Simulation summary

When substitutional Ni at the Al site of the Σ5 (310)[001] symmetric tilt grain boundary in CsCl-type NiAl (lowest-energy site, one antisite per 0.78 nm²) is calculated with r²SCAN, the shortest Ni-Al distance from the antisite atom is 2.34 Å, the shortest Ni-Ni distance from the antisite atom is 2.47 Å and the Voronoi volume of the Ni antisite atom is 12.5 Å³.